At the AK13 level, CaSn3O4 (calcium tin oxide) (P-62c) shows an electron band mass of 0.68 m0. At the rev-vdW-DF2 level, NaCd2GaS4 (sodium cadmium gallium sulfide) (I-42m) shows a volume of 24.8 Å^3/atom. At the PBEsol level, GaFeN8 (P-1) shows a calculated energy band gap of 0.00 eV. According to PBEsol, In2Al5As7 (I-4m2) has a second-order elastic constant C13 of 51.52 GPa, a second-order elastic constant C33 of 96.82 GPa, a second-order elastic constant C44 of 45.44 GPa, a polycrystalline Poisson's ratio ν (Hill average) of 0.278, an empirical Vickers hardness estimate of 5.302 GPa and a polycrystalline longitudinal sound velocity of 5.121 km s⁻¹. According to HISS, Rh2LiSi2 (P4/mbm) has a volume of 13.1 Å^3/atom. At the HSE06 level, Ti4C3 (titanium carbide) (Cmmm) shows a calculated energy band gap of 0.00 eV. At the HISS level, ordered Zr0.5Hf0.5Ru (Fm-3m) shows a calculated energy band gap of 0.00 eV. At the rVV10 level, Rb2KTlI4 (rubidium potassium thallium iodide) (P2/m) ([100] axis strained uniaxially by -1.2%) shows a calculated smallest direct gap of 3.223 eV.